crystal  case  method  remark  result
amorphous HfO2 with 6.7 OH per nm²  C atom (bonded to 3 H and N; one of 2 alike) of intact adsorbed SiH3(NMe2), coverage 0.84 per nm²  r²SCAN ΔSCF on r²SCAN+rVV10 geometries  not checked against measurements; one small patch, and a learned potential made the glass  core-level C 1s binding-energy shift (relative to C bonded to 3 H and N in gaseous SiH3(NMe2)) -1.07 eV; initial-state part of the C 1s shift (relative to C bonded to 3 H and N in gaseous SiH3(NMe2)) 0.22 eV; final-state (screening) part of the C 1s shift (relative to C bonded to 3 H and N in gaseous SiH3(NMe2)) -1.29 eV
bare GaN(10-10)  ordered monolayer of the thiol C2H6S (R-SH → RS* + H*, R = ethyl, H* on a surface anion), 4.06 molecules per nm², 2 per cell  BEEF-vdW on rev-vdW-DF2 geometries  this kind of calculation missed its lab check; such changes were mostly too negative  change in work function on coating (the step in the vacuum level, with no band bending) -0.78 eV
one F atom on free-standing monolayer 1H-WS₂ with a double S vacancy spanning both faces at minimum separation  where the atom lands  r²SCAN+rVV10  -  harmonic wavenumber of the guest with the sheet held still (highest mode) 393 cm-1; harmonic wavenumber of the guest with the sheet held still (2nd highest mode) 321 cm-1; harmonic wavenumber of the guest with the sheet held still (3rd highest mode) 292 cm-1
a-Ga-Zn-O (Ga:Zn = 5:1) containing an O_i defect  site that relaxes to a peroxide ion in charge state 0, with one O bonded to Ga at 2.00 Å and Zn at 2.32 Å and the second O to two Ga at 1.89 and 1.93 Å, E_F = E_CBM, μ referenced to ½O₂  HISS  a learned potential made the glass; not checked against measurements, and a related check on crystals missed; a single hole may be bound too weakly; one site in one model  formation energy (charge -1) -1.07 eV
amorphous InGaO_x (In/Ga = 1/5)  Ga atom (neighbours O at 1.85, 1.91, 1.92, 1.93 and 2.11 Å; nearest metal Ga at 2.82 Å; 4.23 Å from the defect) at an O vacancy (charge +1; the missing O was bonded to 1 In and 2 Ga; nearest metals In at 2.1 Å, Ga at 2.2 Å, Ga at 2.4 Å, Ga at 2.8 Å and Ga at 2.8 Å)  r2SCAN  a learned potential made the glass; this form is never the stable one in HSE06  net s spin on the atom (in its PAW sphere) 0.003 electrons; net p spin on the atom (in its PAW sphere) 0.001 electrons; net d spin on the atom (in its PAW sphere) 0.001 electrons
one Cl atom replacing one O atom in amorphous Ga-Zn oxide (Ga:Zn atomic ratio 1:1)  at the oxygen site bound to gallium at 1.84 and 1.86 Å and to zinc at 1.94 Å before defect formation  r2SCAN  a learned potential made the glass; not checked against measurements; one site in one model; includes a lasting rearrangement of the glass  reaction energy of filling the O vacancy (negative if favourable) (from ½Cl2, charge 0 when empty and +1 when filled, Fermi level at the conduction band minimum) -1.59 eV
amorphous InGaZnO₄ with 6.9 OH/nm²  band of the symmetric C-H stretch of CH2 bonded to C and N (2 modes per cell) at the reacting site before the step O-H* + O-SiH2(NEt2)* → (O)2SiH2* + HNEt2 (earlier: SiH2(NEt2)2 binds at O-H and loses NEt2 as HNEt2), 1.2 nm² per periodic cell  r²SCAN+rVV10  such values missed their lab check in r2SCAN+rVV10; one small patch, and a learned potential made the glass  harmonic wavenumber of the band's lowest mode 2984 cm-1; harmonic wavenumber of the band's highest mode 3004 cm-1; harmonic wavenumber (as seen by a field normal to the surface) 2984 cm-1; harmonic wavenumber (as seen by a field parallel to the surface) 2993 cm-1
bare Rh(111) surface  C atom (in C8H13Pt; bonded to H, 2 C and Pt; one of 4 alike) of the adsorbed product of the step Pt(MeCp)Me3 → Pt(MeCp)Me2* + Me*, adsorbed at a surface density of 1.01 × 10¹⁴ per cm²  r²SCAN ΔSCF on r²SCAN+rVV10 geometries  its lab check passed, but had no case like this; the product may have lower forms; a charge-transfer final state, so the main line may lie higher  core-level C 1s binding energy (from the Fermi level, calibrated to one measured line) 284.23 eV